Relaxed structures from a DFT study of these cases:
- a 2-atom Ti cluster on bare GaN(10-10)
- a single Ti adatom on bare GaN(10-10)
- a 3-atom Ti cluster on bare GaN(10-10)
- a 4-atom Ti cluster on bare GaN(10-10)
- a 5-atom Ti cluster on bare GaN(10-10)
- a 6-atom Ti cluster on bare GaN(10-10)

They can include metastable forms and reference structures, such as a clean host or a free molecule. Learned potentials proposed many of the starting structures, and made any amorphous part.

A slab (Ga48N48Ti5, net moment 6 μB), relaxed in r2SCAN+rVV10 with the first 48 atoms held:
101
Lattice="10.8451 0 0 -4.9375 9.0948 0 0 0 27.6" pbc="T T F"
N 8.517 0.959 2
N 0.464 2.475 2
N 3.256 3.991 2
N 6.048 5.507 2
N -2.005 7.022 2
N 0.787 8.538 2
Ga 1.319 0.9 2.248
Ga 4.111 2.416 2.248
Ga 6.903 3.932 2.248
Ga -1.15 5.448 2.248
Ga 1.642 6.964 2.248
Ga 4.434 8.479 2.248
Ga 6.825 0.746 2.797
Ga -1.228 2.262 2.797
Ga 1.564 3.778 2.797
Ga 4.356 5.293 2.797
Ga -3.697 6.809 2.797
Ga -0.904 8.325 2.797
N 3.105 0.939 2.882
N 5.898 2.455 2.882
N -2.156 3.97 2.882
N 0.637 5.486 2.882
N 3.429 7.002 2.882
N -4.624 8.518 2.882
N 7.118 0.207 4.729
N -0.935 1.723 4.729
N 1.857 3.238 4.729
N 4.649 4.754 4.729
N -3.404 6.27 4.729
N -0.612 7.786 4.729
Ga -0.011 0.02 4.779
Ga 2.781 1.536 4.779
Ga 5.573 3.052 4.779
Ga -2.48 4.567 4.779
Ga 0.312 6.083 4.779
Ga 3.105 7.599 4.779
N 1.699 0.199 5.649
Ga 8.215 1.514 5.622
N 4.491 1.715 5.649
Ga 0.162 3.03 5.622
N 7.284 3.231 5.649
Ga 2.955 4.546 5.622
N -0.77 4.747 5.649
Ga 5.747 6.062 5.622
N 2.023 6.263 5.649
Ga -2.306 7.578 5.622
N 4.815 7.778 5.649
Ga 0.486 9.093 5.622
Ga 6.965 3.836 7.428
Ga 1.403 0.764 7.54
N 8.529 0.932 7.451
Ga 4.149 2.273 7.485
N 0.47 2.486 7.497
N 3.247 4.002 7.492
Ga -1.049 5.337 7.496
N 6.046 5.534 7.478
Ga 1.679 6.822 7.498
N -2.004 7.035 7.496
Ga 4.532 8.33 7.488
N 0.759 8.537 7.491
Ga 6.839 0.758 8.335
N 5.92 2.464 8.28
N 8.692 3.934 8.286
Ga 9.611 2.209 8.383
Ga 1.556 3.825 8.419
Ga 4.349 5.315 8.414
Ga -3.707 6.863 8.425
N 3.403 7.018 8.357
N 6.184 8.553 8.446
N 3.1 0.993 8.457
N 0.608 5.537 8.494
Ga -0.946 8.349 8.464
Ga 5.639 3.017 10.044
Ga 8.352 4.517 10.017
Ga 3.046 7.642 10.122
N 7.129 0.28 10.206
N 4.684 4.711 10.214
N -3.358 6.24 10.214
N 9.844 1.694 10.271
N 1.811 3.275 10.301
Ga 0.019 0.001 10.375
Ga 2.763 1.536 10.395
Ga 0.298 6.13 10.429
N -0.619 7.838 10.36
Ga 5.366 0.206 10.911
Ga 0.026 3.138 10.909
N 1.681 0.235 11.172
N 4.558 1.871 11.185
N -0.894 4.747 11.187
Ga 5.816 6.105 11.182
N 4.701 7.743 11.188
N 7.175 3.451 11.297
Ga 2.903 4.53 11.312
N 2.063 6.38 11.256
Ga 8.259 1.382 11.479
Ga -2.385 7.688 11.522
Ti 5.184 3.85 12.351
Ti -2.722 5.197 12.354
Ti 3.609 6.746 12.517
Ti 7.344 3.029 13.367
Ti 6.132 5.465 13.979

A slab (Ga48N48Ti5, net moment 6 μB), relaxed in r2SCAN+rVV10 with the first 48 atoms held:
101
Lattice="10.8451 0 0 -4.9375 9.0948 0 0 0 27.6" pbc="T T F"
N 8.517 0.959 2
N 0.464 2.475 2
N 3.256 3.991 2
N 6.048 5.507 2
N -2.005 7.022 2
N 0.787 8.538 2
Ga 1.319 0.9 2.248
Ga 4.111 2.416 2.248
Ga 6.903 3.932 2.248
Ga -1.15 5.448 2.248
Ga 1.642 6.964 2.248
Ga 4.434 8.479 2.248
Ga 6.825 0.746 2.797
Ga -1.228 2.262 2.797
Ga 1.564 3.778 2.797
Ga 4.356 5.293 2.797
Ga -3.697 6.809 2.797
Ga -0.904 8.325 2.797
N 3.105 0.939 2.882
N 5.898 2.455 2.882
N -2.156 3.97 2.882
N 0.637 5.486 2.882
N 3.429 7.002 2.882
N -4.624 8.518 2.882
N 7.118 0.207 4.729
N -0.935 1.723 4.729
N 1.857 3.238 4.729
N 4.649 4.754 4.729
N -3.404 6.27 4.729
N -0.612 7.786 4.729
Ga -0.011 0.02 4.779
Ga 2.781 1.536 4.779
Ga 5.573 3.052 4.779
Ga -2.48 4.567 4.779
Ga 0.312 6.083 4.779
Ga 3.105 7.599 4.779
N 1.699 0.199 5.649
Ga 8.215 1.514 5.622
N 4.491 1.715 5.649
Ga 0.162 3.03 5.622
N 7.284 3.231 5.649
Ga 2.955 4.546 5.622
N -0.77 4.747 5.649
Ga 5.747 6.062 5.622
N 2.023 6.263 5.649
Ga -2.306 7.578 5.622
N 4.815 7.778 5.649
Ga 0.486 9.093 5.622
Ga 1.368 0.753 7.476
N 8.527 0.973 7.494
Ga 4.204 2.287 7.479
N 0.467 2.474 7.462
Ga 6.97 3.8 7.508
N 3.262 3.987 7.463
Ga -1.098 5.312 7.478
N 6.028 5.517 7.489
Ga 1.741 6.854 7.48
N -2.009 7.026 7.482
Ga 4.499 8.338 7.544
N 0.783 8.543 7.49
N 3.103 0.933 8.312
N 0.646 5.495 8.302
Ga 6.812 0.771 8.38
Ga -1.199 2.296 8.407
N 5.876 2.477 8.422
Ga 1.562 3.789 8.362
N -2.164 4.001 8.407
Ga 4.309 5.305 8.398
Ga -3.715 6.855 8.37
Ga -0.91 8.322 8.431
N -4.636 8.564 8.442
N 3.382 7.026 8.485
Ga 2.742 1.564 10.053
Ga 0.384 6.023 10.084
N 1.854 3.249 10.168
N 4.639 4.711 10.244
N 7.384 6.27 10.224
N 7.158 0.256 10.252
N -0.842 1.755 10.286
Ga 5.609 3.033 10.315
Ga 8.324 4.568 10.265
N -0.611 7.726 10.253
Ga 0.003 0.013 10.36
Ga 3.076 7.592 10.426
Ga 8.226 1.692 10.882
Ga 5.616 6.184 10.885
N -0.794 4.876 11.082
N 1.768 0.288 11.186
N 4.353 1.783 11.156
N 7.298 3.243 11.161
N 4.807 7.79 11.181
Ga 5.529 0.192 11.274
Ga -2.438 7.524 11.265
Ga 0.314 3.023 11.384
Ga 3.107 4.216 11.374
N 1.798 6.423 11.383
Ti -0.183 7.222 12.311
Ti 3.224 0.705 12.471
Ti -0.835 4.746 12.956
Ti 1.696 5.44 13.072
Ti -1.843 7.412 14.045

A slab (Ga48N48Ti5, net moment 4 μB), relaxed in r2SCAN+rVV10 with the first 48 atoms held:
101
Lattice="10.8451 0 0 -4.9375 9.0948 0 0 0 27.6" pbc="T T F"
N 8.517 0.959 2
N 0.464 2.475 2
N 3.256 3.991 2
N 6.048 5.507 2
N -2.005 7.022 2
N 0.787 8.538 2
Ga 1.319 0.9 2.248
Ga 4.111 2.416 2.248
Ga 6.903 3.932 2.248
Ga -1.15 5.448 2.248
Ga 1.642 6.964 2.248
Ga 4.434 8.479 2.248
Ga 6.825 0.746 2.797
Ga -1.228 2.262 2.797
Ga 1.564 3.778 2.797
Ga 4.356 5.293 2.797
Ga -3.697 6.809 2.797
Ga -0.904 8.325 2.797
N 3.105 0.939 2.882
N 5.898 2.455 2.882
N -2.156 3.97 2.882
N 0.637 5.486 2.882
N 3.429 7.002 2.882
N -4.624 8.518 2.882
N 7.118 0.207 4.729
N -0.935 1.723 4.729
N 1.857 3.238 4.729
N 4.649 4.754 4.729
N -3.404 6.27 4.729
N -0.612 7.786 4.729
Ga -0.011 0.02 4.779
Ga 2.781 1.536 4.779
Ga 5.573 3.052 4.779
Ga -2.48 4.567 4.779
Ga 0.312 6.083 4.779
Ga 3.105 7.599 4.779
N 1.699 0.199 5.649
Ga 8.215 1.514 5.622
N 4.491 1.715 5.649
Ga 0.162 3.03 5.622
N 7.284 3.231 5.649
Ga 2.955 4.546 5.622
N -0.77 4.747 5.649
Ga 5.747 6.062 5.622
N 2.023 6.263 5.649
Ga -2.306 7.578 5.622
N 4.815 7.778 5.649
Ga 0.486 9.093 5.622
Ga 1.393 0.768 7.489
N 8.519 0.962 7.467
Ga 4.18 2.28 7.496
N 0.46 2.475 7.467
Ga 6.964 3.802 7.486
N 3.253 3.998 7.494
Ga -1.075 5.325 7.486
N 6.054 5.517 7.48
Ga 1.718 6.833 7.493
N -2.017 7.022 7.48
Ga 4.506 8.345 7.489
N 0.782 8.546 7.494
Ga 6.838 0.778 8.386
N 3.084 0.959 8.404
Ga -1.242 2.289 8.382
N 5.886 2.478 8.395
Ga 1.532 3.783 8.386
N -2.171 3.997 8.368
Ga 4.372 5.325 8.392
N 0.626 5.509 8.391
Ga -3.705 6.823 8.44
N 3.423 7.028 8.4
Ga -0.942 8.332 8.39
N -4.63 8.532 8.378
Ga -0.003 0.014 10.187
N -0.926 1.706 10.168
Ga 8.365 4.564 10.18
Ga 0.377 6.104 10.244
N 7.156 0.19 10.257
Ga 2.834 1.52 10.272
Ga 5.528 3.009 10.254
N 1.848 3.197 10.258
N 4.677 4.749 10.257
N 7.444 6.258 10.266
Ga 3.084 7.545 10.261
N -0.623 7.761 10.255
Ga 5.365 0.11 10.865
Ga 2.894 4.651 10.869
N 7.292 3.175 11.05
N -0.729 4.72 11.033
N 1.696 0.188 11.126
N 4.829 7.769 11.103
N 4.5 1.697 11.153
N 2.034 6.245 11.158
Ga 8.32 1.409 11.305
Ga 0.19 2.885 11.302
Ga 5.837 5.943 11.427
Ga -2.251 7.423 11.424
Ti 7.41 3.614 12.828
Ti -1.086 4.859 12.82
Ti 1.25 0.391 12.911
Ti 4.804 8.25 12.882
Ti -1.066 1.98 13.547

A slab (Ga48N48Ti5, net moment 2 μB), relaxed in r2SCAN+rVV10 with the first 48 atoms held:
101
Lattice="10.8451 0 0 -4.9375 9.0948 0 0 0 27.6" pbc="T T F"
N 8.517 0.959 2
N 0.464 2.475 2
N 3.256 3.991 2
N 6.048 5.507 2
N -2.005 7.022 2
N 0.787 8.538 2
Ga 1.319 0.9 2.248
Ga 4.111 2.416 2.248
Ga 6.903 3.932 2.248
Ga -1.15 5.448 2.248
Ga 1.642 6.964 2.248
Ga 4.434 8.479 2.248
Ga 6.825 0.746 2.797
Ga -1.228 2.262 2.797
Ga 1.564 3.778 2.797
Ga 4.356 5.293 2.797
Ga -3.697 6.809 2.797
Ga -0.904 8.325 2.797
N 3.105 0.939 2.882
N 5.898 2.455 2.882
N -2.156 3.97 2.882
N 0.637 5.486 2.882
N 3.429 7.002 2.882
N -4.624 8.518 2.882
N 7.118 0.207 4.729
N -0.935 1.723 4.729
N 1.857 3.238 4.729
N 4.649 4.754 4.729
N -3.404 6.27 4.729
N -0.612 7.786 4.729
Ga -0.011 0.02 4.779
Ga 2.781 1.536 4.779
Ga 5.573 3.052 4.779
Ga -2.48 4.567 4.779
Ga 0.312 6.083 4.779
Ga 3.105 7.599 4.779
N 1.699 0.199 5.649
Ga 8.215 1.514 5.622
N 4.491 1.715 5.649
Ga 0.162 3.03 5.622
N 7.284 3.231 5.649
Ga 2.955 4.546 5.622
N -0.77 4.747 5.649
Ga 5.747 6.062 5.622
N 2.023 6.263 5.649
Ga -2.306 7.578 5.622
N 4.815 7.778 5.649
Ga 0.486 9.093 5.622
Ga -1.093 5.344 7.435
Ga 1.399 0.752 7.479
N 8.496 0.956 7.49
Ga 4.202 2.295 7.515
N 0.476 2.453 7.452
Ga 6.939 3.781 7.499
N 3.27 4.006 7.49
N 6.035 5.511 7.491
Ga 1.749 6.851 7.499
N -2.016 7.044 7.475
Ga 4.487 8.337 7.515
N 0.791 8.551 7.491
N -2.14 3.966 8.281
N 0.632 5.47 8.281
Ga 6.795 0.769 8.436
N 3.084 0.969 8.4
Ga -1.205 2.268 8.359
Ga 1.547 3.761 8.36
Ga 4.354 5.331 8.437
Ga 7.126 6.833 8.403
Ga -0.912 8.356 8.404
N -4.638 8.552 8.399
N 5.872 2.495 8.495
N 3.409 7.045 8.496
Ga -2.409 4.519 10.052
Ga 0.315 5.996 10.053
Ga 10.793 0.087 10.201
Ga 2.747 1.607 10.201
N -0.922 1.809 10.233
N 1.776 3.275 10.234
N 7.457 6.2 10.193
N -0.562 7.732 10.193
N 7.121 0.246 10.333
N 4.614 4.773 10.334
Ga 5.535 3.036 10.44
Ga 3.138 7.622 10.44
Ga 8.174 1.716 10.912
Ga 2.808 4.691 10.913
Ga -2.3 7.563 11.122
N 1.678 0.241 11.213
N 7.33 3.357 11.204
N 1.892 6.292 11.205
N 4.373 1.699 11.251
N -0.918 5.02 11.273
Ga 5.745 6.046 11.332
N 4.893 7.869 11.25
Ga 0.5 9.087 11.33
Ga 0.161 3.027 11.648
Ti -2.772 5.314 12.403
Ti -0.157 6.74 12.402
Ti 3.227 0.548 12.668
Ti -4.366 8.208 12.669
Ti -2.196 7.372 13.899

A slab (Ga48N48Ti5, net moment 2 μB), relaxed in r2SCAN+rVV10 with the first 48 atoms held:
101
Lattice="10.8451 0 0 -4.9375 9.0948 0 0 0 27.6" pbc="T T F"
N 8.517 0.959 2
N 0.464 2.475 2
N 3.256 3.991 2
N 6.048 5.507 2
N -2.005 7.022 2
N 0.787 8.538 2
Ga 1.319 0.9 2.248
Ga 4.111 2.416 2.248
Ga 6.903 3.932 2.248
Ga -1.15 5.448 2.248
Ga 1.642 6.964 2.248
Ga 4.434 8.479 2.248
Ga 6.825 0.746 2.797
Ga -1.228 2.262 2.797
Ga 1.564 3.778 2.797
Ga 4.356 5.293 2.797
Ga -3.697 6.809 2.797
Ga -0.904 8.325 2.797
N 3.105 0.939 2.882
N 5.898 2.455 2.882
N -2.156 3.97 2.882
N 0.637 5.486 2.882
N 3.429 7.002 2.882
N -4.624 8.518 2.882
N 7.118 0.207 4.729
N -0.935 1.723 4.729
N 1.857 3.238 4.729
N 4.649 4.754 4.729
N -3.404 6.27 4.729
N -0.612 7.786 4.729
Ga -0.011 0.02 4.779
Ga 2.781 1.536 4.779
Ga 5.573 3.052 4.779
Ga -2.48 4.567 4.779
Ga 0.312 6.083 4.779
Ga 3.105 7.599 4.779
N 1.699 0.199 5.649
Ga 8.215 1.514 5.622
N 4.491 1.715 5.649
Ga 0.162 3.03 5.622
N 7.284 3.231 5.649
Ga 2.955 4.546 5.622
N -0.77 4.747 5.649
Ga 5.747 6.062 5.622
N 2.023 6.263 5.649
Ga -2.306 7.578 5.622
N 4.815 7.778 5.649
Ga 0.486 9.093 5.622
Ga -1.093 5.343 7.435
Ga 1.399 0.752 7.479
N 8.496 0.956 7.49
Ga 4.201 2.294 7.516
N 0.476 2.453 7.452
Ga 6.939 3.781 7.499
N 3.27 4.006 7.49
N 6.035 5.51 7.491
Ga 1.749 6.851 7.499
N -2.016 7.044 7.474
Ga 4.487 8.337 7.515
N 0.791 8.551 7.491
N -2.139 3.966 8.282
N 0.632 5.47 8.282
Ga 6.796 0.768 8.435
N 3.083 0.969 8.401
Ga -1.205 2.267 8.36
Ga 1.547 3.761 8.36
Ga 4.354 5.33 8.436
Ga 7.126 6.834 8.401
Ga -0.913 8.357 8.402
N -4.638 8.553 8.399
N 5.873 2.494 8.495
N 3.41 7.044 8.496
Ga -2.414 4.52 10.052
Ga 0.316 5.999 10.052
Ga 10.795 0.085 10.201
Ga 2.746 1.605 10.204
N -0.92 1.808 10.234
N 1.776 3.273 10.236
N 7.456 6.202 10.19
N -0.561 7.734 10.191
N 7.123 0.245 10.332
N 4.614 4.771 10.333
Ga 5.536 3.034 10.44
Ga 3.141 7.621 10.44
Ga 8.175 1.716 10.912
Ga 2.808 4.69 10.913
Ga -2.299 7.563 11.117
N 1.679 0.237 11.214
N 4.375 1.695 11.25
N 7.331 3.355 11.202
N 1.893 6.291 11.204
N -0.922 5.025 11.273
Ga 5.748 6.042 11.332
N 4.897 7.865 11.251
Ga 0.503 9.084 11.328
Ga 0.157 3.033 11.647
Ti -2.765 5.316 12.407
Ti -0.157 6.738 12.404
Ti 3.236 0.542 12.671
Ti -4.36 8.2 12.67
Ti -2.189 7.364 13.898

A slab (Ga48N48Ti5, net moment 6 μB), relaxed in r2SCAN+rVV10 with the first 48 atoms held:
101
Lattice="10.8451 0 0 -4.9375 9.0948 0 0 0 27.6" pbc="T T F"
N 8.517 0.959 2
N 0.464 2.475 2
N 3.256 3.991 2
N 6.048 5.507 2
N -2.005 7.022 2
N 0.787 8.538 2
Ga 1.319 0.9 2.248
Ga 4.111 2.416 2.248
Ga 6.903 3.932 2.248
Ga -1.15 5.448 2.248
Ga 1.642 6.964 2.248
Ga 4.434 8.479 2.248
Ga 6.825 0.746 2.797
Ga -1.228 2.262 2.797
Ga 1.564 3.778 2.797
Ga 4.356 5.293 2.797
Ga -3.697 6.809 2.797
Ga -0.904 8.325 2.797
N 3.105 0.939 2.882
N 5.898 2.455 2.882
N -2.156 3.97 2.882
N 0.637 5.486 2.882
N 3.429 7.002 2.882
N -4.624 8.518 2.882
N 7.118 0.207 4.729
N -0.935 1.723 4.729
N 1.857 3.238 4.729
N 4.649 4.754 4.729
N -3.404 6.27 4.729
N -0.612 7.786 4.729
Ga -0.011 0.02 4.779
Ga 2.781 1.536 4.779
Ga 5.573 3.052 4.779
Ga -2.48 4.567 4.779
Ga 0.312 6.083 4.779
Ga 3.105 7.599 4.779
N 1.699 0.199 5.649
Ga 8.215 1.514 5.622
N 4.491 1.715 5.649
Ga 0.162 3.03 5.622
N 7.284 3.231 5.649
Ga 2.955 4.546 5.622
N -0.77 4.747 5.649
Ga 5.747 6.062 5.622
N 2.023 6.263 5.649
Ga -2.306 7.578 5.622
N 4.815 7.778 5.649
Ga 0.486 9.093 5.622
Ga 1.403 0.778 7.502
N 8.512 0.974 7.472
Ga 4.181 2.278 7.476
N 0.466 2.485 7.493
Ga 6.978 3.802 7.498
N 3.255 3.986 7.462
Ga -1.077 5.309 7.524
N 6.049 5.511 7.469
Ga 1.695 6.822 7.491
N -2.002 7.03 7.483
Ga 4.494 8.363 7.469
N 0.791 8.539 7.468
Ga 4.342 5.318 8.34
Ga 6.827 0.748 8.403
N 3.121 0.958 8.419
Ga 9.589 2.309 8.414
N 5.882 2.461 8.388
Ga 1.559 3.807 8.403
N 8.645 4.005 8.425
N 0.636 5.511 8.43
Ga 7.141 6.814 8.391
N 3.415 7.021 8.372
Ga -0.881 8.321 8.401
N 6.202 8.528 8.359
Ga 10.771 0.076 10.128
N 7.099 0.16 10.221
N 9.849 1.743 10.219
Ga 5.506 2.945 10.211
N 1.978 3.317 10.244
N 4.661 4.779 10.163
N -3.379 6.249 10.237
Ga 3.092 7.551 10.188
N -0.538 7.711 10.243
Ga 2.966 1.608 10.26
Ga -2.433 4.499 10.332
Ga 0.334 5.928 10.354
N 1.699 0.161 10.932
Ga -2.27 7.592 11.003
N 4.824 7.789 11.102
N -0.763 4.651 11.182
N 2.139 6.159 11.249
N 7.158 3.183 11.259
Ti 3.15 4.426 11.262
Ga 5.825 6.085 11.307
Ga 0.514 9.046 11.279
Ga 8.208 1.418 11.369
Ga 0.102 2.964 11.427
Ti 1.504 0.899 12.606
Ti 4.142 1.741 12.727
N 4.297 3.601 12.761
Ti 6.175 3.967 12.761
Ti 4.636 8.63 12.773
Ga 2.185 7.287 12.913

A slab (Ga48N48Ti5, net moment 1 μB), relaxed in PBEsol with the first 48 atoms held:
101
Lattice="10.8451 0 0 -4.9375 9.0948 0 0 0 27.6" pbc="T T F"
N 8.517 0.959 2
N 0.464 2.475 2
N 3.256 3.991 2
N 6.048 5.507 2
N -2.005 7.022 2
N 0.787 8.538 2
Ga 1.319 0.9 2.248
Ga 4.111 2.416 2.248
Ga 6.903 3.932 2.248
Ga -1.15 5.448 2.248
Ga 1.642 6.964 2.248
Ga 4.434 8.479 2.248
Ga 6.825 0.746 2.797
Ga -1.228 2.262 2.797
Ga 1.564 3.778 2.797
Ga 4.356 5.293 2.797
Ga -3.697 6.809 2.797
Ga -0.904 8.325 2.797
N 3.105 0.939 2.882
N 5.898 2.455 2.882
N -2.156 3.97 2.882
N 0.637 5.486 2.882
N 3.429 7.002 2.882
N -4.624 8.518 2.882
N 7.118 0.207 4.729
N -0.935 1.723 4.729
N 1.857 3.238 4.729
N 4.649 4.754 4.729
N -3.404 6.27 4.729
N -0.612 7.786 4.729
Ga -0.011 0.02 4.779
Ga 2.781 1.536 4.779
Ga 5.573 3.052 4.779
Ga -2.48 4.567 4.779
Ga 0.312 6.083 4.779
Ga 3.105 7.599 4.779
N 1.699 0.199 5.649
Ga 8.215 1.514 5.622
N 4.491 1.715 5.649
Ga 0.162 3.03 5.622
N 7.284 3.231 5.649
Ga 2.955 4.546 5.622
N -0.77 4.747 5.649
Ga 5.747 6.062 5.622
N 2.023 6.263 5.649
Ga -2.306 7.578 5.622
N 4.815 7.778 5.649
Ga 0.486 9.093 5.622
Ga 1.395 0.768 7.491
N 8.514 0.96 7.466
Ga 4.182 2.281 7.5
N 0.465 2.478 7.466
Ga 6.964 3.802 7.492
N 3.251 3.999 7.503
Ga -1.074 5.326 7.493
N 6.053 5.517 7.485
Ga 1.716 6.83 7.499
N -2.015 7.024 7.485
Ga 4.504 8.343 7.491
N 0.783 8.546 7.503
Ga 6.839 0.779 8.401
N 3.088 0.959 8.408
Ga -1.246 2.295 8.367
N 5.885 2.48 8.407
Ga 1.529 3.784 8.401
N -2.173 4.003 8.379
Ga 4.372 5.324 8.405
N 0.623 5.511 8.407
Ga -3.701 6.817 8.447
N 3.421 7.027 8.408
Ga -0.939 8.328 8.406
N -4.628 8.524 8.373
N -0.924 1.705 10.136
Ga -0.011 0.02 10.173
Ga -2.473 4.554 10.21
N 7.165 0.196 10.28
Ga 2.846 1.533 10.27
Ga 5.53 3.007 10.272
N 1.841 3.193 10.279
N 4.684 4.752 10.282
Ga 0.373 6.095 10.272
N 7.449 6.254 10.28
Ga 3.072 7.544 10.269
N -0.629 7.755 10.283
Ga 5.369 0.11 10.877
Ga 2.89 4.653 10.877
N 1.69 0.203 11.101
N 7.294 3.162 11.057
N -0.718 4.7 11.056
N 4.818 7.787 11.099
N 4.5 1.697 11.18
N 2.033 6.247 11.18
Ga 8.378 1.4 11.321
Ga 0.172 2.831 11.323
Ga 5.851 5.946 11.449
Ga -2.267 7.426 11.449
Ti 7.489 3.489 12.837
Ti -1.097 4.714 12.836
Ti 1.258 0.41 12.859
Ti 4.871 8.258 12.857
Ti -1.053 1.947 13.6

A slab (Ga48N48Ti5), relaxed in rev-vdW-DF2 with the first 48 atoms held:
101
Lattice="10.8451 0 0 -4.9375 9.0948 0 0 0 27.6" pbc="T T F"
N 8.517 0.959 2
N 0.464 2.475 2
N 3.256 3.991 2
N 6.048 5.507 2
N -2.005 7.022 2
N 0.787 8.538 2
Ga 1.319 0.9 2.248
Ga 4.111 2.416 2.248
Ga 6.903 3.932 2.248
Ga -1.15 5.448 2.248
Ga 1.642 6.964 2.248
Ga 4.434 8.479 2.248
Ga 6.825 0.746 2.797
Ga -1.228 2.262 2.797
Ga 1.564 3.778 2.797
Ga 4.356 5.293 2.797
Ga -3.697 6.809 2.797
Ga -0.904 8.325 2.797
N 3.105 0.939 2.882
N 5.898 2.455 2.882
N -2.156 3.97 2.882
N 0.637 5.486 2.882
N 3.429 7.002 2.882
N -4.624 8.518 2.882
N 7.118 0.207 4.729
N -0.935 1.723 4.729
N 1.857 3.238 4.729
N 4.649 4.754 4.729
N -3.404 6.27 4.729
N -0.612 7.786 4.729
Ga -0.011 0.02 4.779
Ga 2.781 1.536 4.779
Ga 5.573 3.052 4.779
Ga -2.48 4.567 4.779
Ga 0.312 6.083 4.779
Ga 3.105 7.599 4.779
N 1.699 0.199 5.649
Ga 8.215 1.514 5.622
N 4.491 1.715 5.649
Ga 0.162 3.03 5.622
N 7.284 3.231 5.649
Ga 2.955 4.546 5.622
N -0.77 4.747 5.649
Ga 5.747 6.062 5.622
N 2.023 6.263 5.649
Ga -2.306 7.578 5.622
N 4.815 7.778 5.649
Ga 0.486 9.093 5.622
Ga 1.397 0.765 7.508
N 8.515 0.961 7.481
Ga 4.183 2.278 7.519
N 0.464 2.478 7.481
Ga 6.964 3.798 7.507
N 3.251 4 7.517
Ga -1.071 5.324 7.508
N 6.052 5.518 7.5
Ga 1.718 6.828 7.519
N -2.017 7.026 7.5
Ga 4.505 8.34 7.508
N 0.783 8.547 7.517
Ga 6.842 0.774 8.435
N 3.087 0.959 8.448
Ga -1.242 2.287 8.408
N 5.885 2.479 8.443
Ga 1.532 3.779 8.435
N -2.171 4 8.404
Ga 4.374 5.32 8.44
N 0.623 5.51 8.444
N 3.422 7.029 8.448
Ga -0.936 8.324 8.441
N -4.628 8.525 8.407
Ga -3.699 6.814 8.485
Ga -0.008 0.014 10.218
N -0.926 1.707 10.194
Ga -2.475 4.558 10.237
N 7.166 0.2 10.327
Ga 2.842 1.527 10.325
Ga 5.532 3.007 10.32
N 1.836 3.195 10.327
N 4.683 4.756 10.327
Ga 0.372 6.094 10.321
N -3.398 6.26 10.331
Ga 3.079 7.543 10.324
N -0.631 7.758 10.328
Ga 5.372 0.105 10.958
Ga 2.894 4.648 10.958
N 7.296 3.183 11.127
N -0.737 4.71 11.128
N 1.678 0.208 11.191
N 4.819 7.8 11.19
N 4.497 1.703 11.256
N 2.03 6.252 11.256
Ga 8.38 1.393 11.406
Ga 0.175 2.827 11.407
Ga 5.864 5.922 11.546
Ga -2.253 7.404 11.545
Ti 7.456 3.504 12.918
Ti -1.098 4.746 12.919
Ti 1.257 0.445 12.955
Ti 4.841 8.285 12.954
Ti -1.056 1.95 13.708

A slab (Ga48N48Ti5, net moment 1.8 μB), relaxed in PBEsol with the first 48 atoms held:
101
Lattice="10.8451 0 0 -4.9375 9.0948 0 0 0 27.6" pbc="T T F"
N 8.517 0.959 2
N 0.464 2.475 2
N 3.256 3.991 2
N 6.048 5.507 2
N -2.005 7.022 2
N 0.787 8.538 2
Ga 1.319 0.9 2.248
Ga 4.111 2.416 2.248
Ga 6.903 3.932 2.248
Ga -1.15 5.448 2.248
Ga 1.642 6.964 2.248
Ga 4.434 8.479 2.248
Ga 6.825 0.746 2.797
Ga -1.228 2.262 2.797
Ga 1.564 3.778 2.797
Ga 4.356 5.293 2.797
Ga -3.697 6.809 2.797
Ga -0.904 8.325 2.797
N 3.105 0.939 2.882
N 5.898 2.455 2.882
N -2.156 3.97 2.882
N 0.637 5.486 2.882
N 3.429 7.002 2.882
N -4.624 8.518 2.882
N 7.118 0.207 4.729
N -0.935 1.723 4.729
N 1.857 3.238 4.729
N 4.649 4.754 4.729
N -3.404 6.27 4.729
N -0.612 7.786 4.729
Ga -0.011 0.02 4.779
Ga 2.781 1.536 4.779
Ga 5.573 3.052 4.779
Ga -2.48 4.567 4.779
Ga 0.312 6.083 4.779
Ga 3.105 7.599 4.779
N 1.699 0.199 5.649
Ga 8.215 1.514 5.622
N 4.491 1.715 5.649
Ga 0.162 3.03 5.622
N 7.284 3.231 5.649
Ga 2.955 4.546 5.622
N -0.77 4.747 5.649
Ga 5.747 6.062 5.622
N 2.023 6.263 5.649
Ga -2.306 7.578 5.622
N 4.815 7.778 5.649
Ga 0.486 9.093 5.622
Ga -1.093 5.342 7.441
Ga 1.399 0.752 7.481
N 8.495 0.956 7.496
Ga 4.203 2.295 7.516
N 0.476 2.453 7.458
Ga 6.94 3.78 7.504
N 3.27 4.008 7.496
N 6.033 5.509 7.495
Ga 1.75 6.85 7.504
N -2.017 7.044 7.477
Ga 4.485 8.336 7.517
N 0.794 8.552 7.495
N -2.138 3.967 8.299
N 0.63 5.469 8.298
Ga 6.796 0.769 8.446
N 3.083 0.969 8.412
Ga -1.207 2.267 8.365
Ga 1.548 3.763 8.365
Ga 4.353 5.331 8.446
Ga 7.126 6.83 8.4
Ga -0.91 8.355 8.401
N -4.638 8.552 8.412
N 5.87 2.495 8.51
N 3.41 7.047 8.511
Ga -2.417 4.512 10.077
Ga 0.325 6 10.076
Ga 10.779 0.089 10.206
Ga 2.753 1.62 10.206
N -0.924 1.814 10.246
N 1.774 3.279 10.246
N 7.454 6.194 10.191
N -0.555 7.734 10.192
N 7.119 0.247 10.351
N 4.615 4.775 10.351
Ga 5.536 3.036 10.454
Ga 3.138 7.622 10.455
Ga 8.167 1.724 10.927
Ga 2.806 4.7 10.927
Ga -2.3 7.567 11.087
N 1.671 0.252 11.247
N 7.323 3.363 11.235
N 1.891 6.301 11.235
N 4.364 1.703 11.286
N -0.949 5.079 11.334
Ga 5.749 6.04 11.349
N 4.895 7.877 11.288
Ga 0.503 9.081 11.349
Ga 0.176 3.004 11.665
Ti -2.762 5.391 12.405
Ti -0.221 6.771 12.404
Ti 3.216 0.536 12.628
Ti -4.346 8.205 12.629
Ti -2.191 7.369 13.791
